Simulation summary

| Compound | Space group | System | Method | Remark | Result |
|---|---|---|---|---|---|
| unsupported (110) thin film of polar orthorhombic HfO2 (space group Pmn21) with a thickness of 5 metal-atom layers | - | indexed on a 3.4 × 5.1 × 3.8 Å cell, in-plane lattice relaxed, with areas as cut, bare | one-shot HSE06 on r2SCAN+rVV10 orbitals and geometries | not checked against measurements | bulk energy difference ΔE, parent phase minus monoclinic (P21/c) phase 136.2 meV per cation |
| adsorbed In cluster of size n = 5 on Ta(110) | - | lowest form found, unreacted with the surface | r2SCAN+rVV10 | this method missed its lab check | island binding energy per atom with respect to well-separated adatoms (> 0 if bound) 0.25 eV; adatom detachment energy (one atom, final state an isolated adatom) 0.37 eV; Eb = (E_slab + n E_atom − E_cluster/slab)/n 3.42 eV; splitting energy into 3-atom + 2-atom adsorbed clusters 0.54 eV |
| gaseous GeO(OH)2⁺ | - | doublet, cation of: dihydroxooxogermanium | ωB97X-D3(BJ) | - | ZPE 0.822 eV; lowest harmonic frequency 199 1/cm; highest vibrational frequency in the harmonic approximation 3787 1/cm |
| interstitial H at the coincidence interface of B20 CoSi(001) with bcc Ta(110) | - | one solute atom per 1.15 nm², matched at 6:15 surface cells, rotated by 1°, Ta strained by 2.7% and -3.2% | DFT-r2SCAN | this method missed its lab check; an idealized interface, with no sites tried inside the Ta; the host has moments that may be an artifact; the interface was relaxed in a higher electronic state; the conductor would break within itself first | Rice-Wang change in work of separation per solute atom, solute on the CoSi fracture surface (negative if embrittling) 0.08 eV; ΔW_sep (solute on the CoSi fracture surface) 0.01 J/m² |
| bare Cu(111) | - | reaction Zr(NMe2)4 → Zr(NMe2)3* + NMe2* (Zr(NMe2)4 = tetrakis(dimethylamido)zirconium) at a full inhibitor layer of acetic acid (bound by AcOH → C2H3O2* + ½ H2; 6.7 per nm²), less one molecule per cell,, 1.48 nm² cell, gas at 10 Pa | transition-state theory on r2SCAN+rVV10 | not checked against measurements; a higher saddle may lie on the way; the inhibitors move aside, over an unknown barrier; the product can fall back, so it assumes a further step that takes 1 s; the top may be a constrained point on the way into the layer; with estimated vibrations | log10(r_net / s⁻¹) per site at 150 °C, competing reactions neglected -2.5; log10(r_net / s⁻¹) per site at 250 °C, competing reactions neglected -5.4; log10(r_net / s⁻¹) per site at 350 °C, competing reactions neglected -7.3 |
| amorphous InGaZnO4 (a-InGaZnO4) | - | O atom (bonded to 2 Ga and 1 Zn; 3.54 Å from the defect) at interstitial H (charge +1; as a hydroxyl; nearest metals Zn at 2.2 Å, Zn at 2.4 Å, In at 2.5 Å, Ga at 2.7 Å and Ga at 2.8 Å) | HSE06 on r2SCAN geometries | such values missed their lab check; a learned potential made the glass; the sign means little, as η is near 1 | ¹⁷O quadrupolar coupling constant C_Q 3.91 MHz |
| gas-phase ion-pair formation e⁻ + AlEt2 → AlEt⁺ + C2H5⁻ + e⁻ | - | - | r2SCAN-D4//ωB97X-D3(BJ) | not checked against measurements | thermochemical threshold at 0 K 9.45 eV |
| (101) surface of α-cristobalite SiO2 with a single-silanol density of 4.9 nm⁻² | - | Ta atom (bonded to 5 F, and to O of the surface) of intact adsorbed TaF5, coverage 0.61 per nm² | r2SCAN on r2SCAN+rVV10 geometries | less sure, as electrons probably drifted into a level that the hole pulls down | Bader charge of Ta with the core hole (hole charge included) 3.13 e; gain in QTAIM electron population of the adsorbate due to the core hole (exaggerates the charge transfer) 0.17 |
| 4H-polytype SiC, (0001) surface with bilayer steps, remaining dangling bonds terminated by H | - | reaction SiH2Cl2(g) → SiHCl2* + H* (dissociative adsorption; SiHCl2 goes to the C atom and H to the Si atom) at an atom of a step's edge and a top atom bonded to it (bare C and bare Si), 2.62 nm² cell | transition-state theory on r2SCAN+rVV10 | this method missed its lab check on barriers | log10 of the number of barrier crossings per second per free site from the gas at 1 Torr, 1100 °C 2.1; log10 of the number of barrier crossings per second per free site from the gas at 1 Torr, 1350 °C 2.1; log10 of the number of barrier crossings per second per free site from the gas at 1 Torr, 1600 °C 2.1; log10 of the surface reaction rate constant in s⁻¹, starting from the adsorbed state, at 1100 °C 10.9; log10 of the surface reaction rate constant in s⁻¹, starting from the adsorbed state, at 1350 °C 11.1; log10 of the surface reaction rate constant in s⁻¹, starting from the adsorbed state, at 1600 °C 11.2 |
| iridium | Fm-3m | under a constant hydrostatic tension of 2 GPa, in shear on (111) along [11-2], other stresses relaxed, stress and strain counted from the hydrostatic state | DFT-r2SCAN | past the first instability in r2SCAN | interatomic distance of the Ir-Ir neighbours stretched most by the load at 12.2% strain in shear 2.902 Å; interatomic distance of the Ir-Ir neighbours stretched most by the load at 14% strain in shear 2.933 Å; interatomic distance of the Ir-Ir neighbours stretched most by the load at 15% strain in shear 2.951 Å; interatomic distance of the Ir-Ir neighbours stretched most by the load at 17.5% strain in shear 2.999 Å |
| Al in place of one Pt atom 1.0 Å below the Si-terminated PtSi(011) surface | - | axes b < a < c, Al relaxes off the site | rev-vdW-DF2 | this method missed its lab check on pure metals | Al_Pt defect formation energy with chemical potentials from solid Al and solid Pt 1.17 eV; segregation energy ΔE_seg referenced to a like site 4.0 Å beneath the surface (negative values favour this site) -0.61 eV |
| a-TiO2 (4.1 OH/nm²) | - | H2O adsorbed on a full inhibitor layer of (dimethylamino)trimethylsilane (bound by SiMe3(NMe2) + H* → SiC3H9* + C2H7N; 3.4 per nm²), 1.46 nm² cell, gas at 10 Pa | transition-state theory on HSE06-D3(BJ)//r2SCAN+rVV10 | r2SCAN+rVV10 missed its lab check on layers' densities and losses; one patch of a glass that a learned potential made | log10 θeq of the intact molecule at 250 °C, neglecting reactions -7.7 |